First-principles data

| compound | case | functional | remark | stable charge state at the VBM of amorphous In2O3 [e] | most stable charge state when EF lies at the CBM of a-In2O3 [e] |
|---|---|---|---|---|---|
| V_O + Cl near the interface of a-HfO2 on a-In2O3 | z = 2.0 Å into amorphous HfO2, with z = 0 at interface 1 | r2SCAN | one site in one model; shallow levels aren't counted; includes a wider rearrangement of the stack | 3 | 1 |